Task: estimate the r2SCAN+rVV10 result for Cd$_{\mathrm{Bi}}$ in BiSbTe$_3$ (space group P2/m, no. 10) (alloy with an ordered atomic arrangement).
Answer: Bader charge on Cd for defect charge state q = -1 0.64 e